1. monoclinic NiTaVO₆ (C2/m, No. 12): DFT-r2SCAN bulk modulus 157 GPa